First-principles data

orthorhombic CdCsLuTe3 (Cmcm, orthorhombic) by r2SCAN (remark: without LO-TO splitting) => top optical phonon 170 cm⁻¹
Cs2SiTe3 (C2/m) by r2SCAN+rVV10 with independent particles and r2SCAN+rVV10's gap, where absorption reaches 1 per μm (remark: by direct transitions alone, 0.56 eV above the indirect gap) => photon energy at which absorption reaches 1 per μm 1.90 eV